Simulation summary

Formula; Space group; Case; Theory; Remark; Result
Ge(111), with one F on each top Ge atom; -; "etch step H(g) → H (on the site's neighbour Ge), with the surface's Ge-Ge parted (the first reaction of H• near the Ge-Ge back bond of (*Ge)2GeF2; once the site has reacted with 1 F2), 1.25 nm² cell"; rev-vdW-DF2//r²SCAN+rVV10; "not checked against measurements; an adsorbed atom starts beneath the surface"; relative energy of the product (separated reactants = 0) -1.48 eV
[TiO(C5H7O2)2(H2O)] dissolved in water; -; "distorted octahedral, singlet, ligand bound by 4 carbonyl O; ligand, in any protonation state: acetylacetonate"; B3LYP-D4/C-PCM with no outer waters; -; "oxygen–hydrogen bond length for the most positive hydrogen 0.969 Å; zero-point energy (ZPE) 658.5 kJ mol⁻¹; ligancy of Ti 6"
5-cation-layer unsupported (011) slab of polar Pmn2_1 HfO2; -; +1.5% biaxially strained bare slab, indexed to a 3.4 × 5.1 × 3.8 Å cell; r²SCAN+rVV10; "not checked against measurements; includes the effect of the field from its faces' net charge; it may have no barrier to the lower form; only metastable"; energy relative to the most stable structure found for this film 86 meV per cation
first transition state in the aqueous cleavage of the Si-H bond of Si(OSiH3)(SiH3)2-H (a cluster model of silicon's native oxide) by HF with H3O⁺; -; "3 further explicit waters, etchant at 1 mol/L, its parts already together, associative path; at this point: Si-F forms and 2 H transfers"; B3LYP-D4/C-PCM; -; "internuclear distance of the scissile Si–H bond to the leaving group 1.484 Å; absolute value of the imaginary frequency 371 1/cm; bond-forming Si–F distance 1.912 Å; angle between the incoming and leaving groups at the reaction center 86 degrees"
oxygen vacancy near the Al2O3/Si(001) interface; -; lower Si(001) face, interface 2 with a-Al2O3, site 6.7 Å into the Al2O3, bonded to 3 Al; HSE06; "one site in one model; this method missed its lab check"; isotropic Al-27 hyperfine coupling constant of the atom with the largest spin density, charge state +1 526.4 MHz
bare W(110); -; "band of the skeletal bend at C bonded to three C and Ru (mixed with the rock of CH3 bonded to C; the highest in wavenumber of 3 such; one mode per cell) at the reacting site after the step Ru(dmbd)(CO)3 → Ru(dmbd)(CO)2* + CO* (dmbd = 2,3-dimethylbutadiene), 1.1 nm² cell"; r²SCAN+rVV10; "such values missed their lab check in r2SCAN+rVV10; the product may have lower forms"; "wave number (harmonic) 592 1/cm; harmonic frequency with H replaced by D 506 1/cm"
gallium zinc oxide (amorphous, 1 Ga per 2 Zn); -; "O atom (bonded to 1 Ga and 3 Zn; 3.72 Å from the defect) at an O vacancy holding one H (charge -1; as H on metal; the missing O was bonded to 1 Ga and 3 Zn; nearest metals Zn at 1.7 Å, Ga at 1.9 Å, Zn at 1.9 Å, Zn at 2.0 Å and Zn at 3.5 Å)"; LAK on r²SCAN geometries; "such values missed their lab check; a learned potential made the glass; it may ionize in a larger cell; metals trap two of the electrons, and in HSE06 such forms are almost never as stable as charge +1"; ¹⁷O quadrupole coupling C_Q (eQV_zz/h) -2.70 MHz
indium gallium oxide (amorphous, 2 In per 1 Ga); -; "In atom (bonded to 5 O; 3.90 Å from the defect) at an O vacancy holding two H (charge 0; as two H on metals; the missing O was bonded to 1 In and 2 Ga; nearest metals Ga at 2.0 Å, Ga at 2.1 Å, In at 2.4 Å, In at 2.9 Å and Ga at 3.6 Å)"; r2SCAN; "such values missed their lab check, which had only other elements; a learned potential made the glass"; "quadrupole coupling constant C_Q of ¹¹⁵In 165 MHz; electric field gradient asymmetry parameter 0.77"
the reaction NH3* + Cl* → NH2* + HCl* on Al/Ru-terminated RuAl(110); -; -; harmonic transition-state theory on RPBE//rev-vdW-DF2; -; "common logarithm of the rate constant of the forward reaction in s⁻¹ per site, at 200 °C and unit coverages -3.6; common logarithm of the rate constant of the forward reaction in s⁻¹ per site, at 300 °C and unit coverages -0.8; common logarithm of the rate constant of the forward reaction in s⁻¹ per site, at 400 °C and unit coverages 1.2; lg(k_rev/s⁻¹) at 300 °C, site-normalised, unit coverages 10.6"
HfC; Fm-3m, cubic; migration of the Ta interstitial; r2SCAN; not checked against measurements; "migration barrier in all three dimensions 1.85 eV; transition-state solution energy of Ta, highest saddle, vs. elemental bulk Ta 11.45 eV"
the reaction Cu(hfac)(cod)(g) + 5/2 H2(g) + 4 O2(g) → Cu(s) + cod(g) + 5 CO2(g) + 6 HF(g); -; cod: 1,5-cyclooctadiene, hfac: hexafluoroacetylacetonate; r²SCAN+rVV10//rev-vdW-DF2; this method missed its lab check, putting depositions too far uphill; "ΔEel for the reaction -18.77 eV; ΔG at 200 °C with each gas at 1 bar -21.84 eV; ΔG at 300 °C with each gas at 1 bar -22.53 eV; ΔG at 400 °C with each gas at 1 bar -23.22 eV"
[CuF3(H2O)3] dissolved in water; -; triplet state, octahedral geometry; ωB97M-V/SMD//B3LYP-D4 with no outer waters; -; "Cu charge in Knizia's intrinsic atomic orbital scheme 1.83 e; mean IAO partial charge on the F ligands -0.72 e; IAO group charge averaged over the water ligands 0.11 e; net atomic charge of the most positive H from IAO population analysis 0.441 e; Cu atomic spin density 1.15"